First-principles data

[HSE06+D3(BJ)] Br1 H1 Hf1 Te1 (space group R3m): volume = 19.5 Å³/atom
[EAM (force field)] ZrAg5 (space group Cmmm): volume = 17.9 Å³/atom